* HgGa2Si6Se2 (space group P-3m1): TASK calculated excess of the least direct gap over the band gap in TASK 0.41 eV
* ScAlCO (space group P-3m1): TASK calculated excess of the least direct gap over the band gap in TASK 0.61 eV
* ordered InGe1.5Si0.5S (space group P3m1): TASK calculated excess of the least direct gap over the band gap in TASK 0.00 eV
* Si11As6H6F4 (space group P3): TASK calculated excess of the least direct gap over the band gap in TASK 0.08 eV
* ordered NaMg0.5Zn0.5P (space group Pna21): TASK calculated excess of the least direct gap over the band gap in TASK 0.20 eV
* LiSiB6 (space group Cmce): TASK calculated excess of the least direct gap over the band gap in TASK 0.63 eV
* Ag2MgGeO4 (space group I-4): TASK calculated excess of the least direct gap over the band gap in TASK 0.17 eV
* chalcopyrite GaAlAs2 (space group I-42d): TASK calculated excess of the least direct gap over the band gap in TASK 0.01 eV
* W4As2Se11 (space group P3): TASK calculated excess of the least direct gap over the band gap in TASK 0.09 eV
* HfNbWO10As (space group P2): TASK calculated excess of the least direct gap over the band gap in TASK 0.02 eV
* BaSe2 (space group C2/c): TASK calculated excess of the least direct gap over the band gap in TASK 0.09 eV
* bronze-phase TiO2: TASK calculated excess of the least direct gap over the band gap in TASK 0.19 eV
* ordered BeSn0.5Ge0.5P2 (space group I-4): TASK calculated excess of the least direct gap over the band gap in TASK 0.33 eV
* TiBaO3 (space group Cmc21): TASK calculated excess of the least direct gap over the band gap in TASK 0.00 eV
* MgGeN2 (space group P-4m2): TASK calculated excess of the least direct gap over the band gap in TASK 0.05 eV
* AlBeAsTe (space group P63mc): TASK calculated excess of the least direct gap over the band gap in TASK 0.39 eV